bare Mo(110) vs. a-Al2O3 (7.2 OH/nm²), initial uptake of trimethylgallium after the inhibitor aniline (100 Pa; a full layer wherever it stays), precursor at 10 Pa / transition-state theory on optB88-vdW//r²SCAN+rVV10 (no better than guessing on published processes) (remark: r2SCAN+rVV10 missed its lab check on sticking probabilities; first steps on ideal surfaces, not a film's selectivity; one patch of a glass that a learned potential made; the slab has a lower form; this approach missed its lab check on selectivity) / log10 of the relative uptake rate on Mo(110) versus Al2O3 at 150 °C -15.2